Calculated properties

Calculations on a (1 0 0) slab of SrS3 (strontium trisulfide) (space group Aea2) (13.5 Å thick film) with DFT-PBEsol yield a CBM depth below vacuum of 3.49 eV.